Simulation summary

When Ta2MoSi2C5 in P3m1 (P3m1 order with 21% unlike pairs) is calculated with r²SCAN, the ΔEf is 0.04 eV/atom.
When ZnPt5Co4 in P4/mmm is calculated with PET-OMat-S (machine-learned potential), the ΔEf is -0.17 eV/atom.
When Ag2NiSnS4 in I-4 is calculated with GGA-PBEsol, the ΔEf is -0.24 eV/atom.
We ran r²SCAN on Ni4Pt3 in Imm2 (remark: doubtful: it includes the strain energy of another functional's geometry) and found that its ΔEf is -0.06 eV/atom.
We ran PET-OMat-S (machine-learned potential) on CoFeSc4 in P4/mmm and found that its ΔEf is -0.19 eV/atom.
When Cd2BiCl in R3m is calculated with PET-OMAD-S (machine-learned potential), the ΔEf is -0.18 eV/atom.
We ran GGA-PBEsol on In2SiO5 in Pnma and found that its ΔEf is -2.08 eV/atom.
When Zn5Mg2S5Se2 in Cm is calculated with r²SCAN, the ΔEf is -1.12 eV/atom.
When AlPt2Sc2 in Immm is calculated with GGA-PBEsol, the ΔEf is -1.12 eV/atom.
We ran PET-OMAD-S (machine-learned potential) on Al4Mo3 in I4/mmm and found that its ΔEf is -0.18 eV/atom.
We ran PET-OMat-S (machine-learned potential) on InAlNSb in P3m1 and found that its ΔEf is -0.01 eV/atom.
We ran vdW-DF2 on Pd7Ti in P-6m2 (remark: doubtful: it includes the strain energy of another functional's geometry) and found that its ΔEf is -0.20 eV/atom.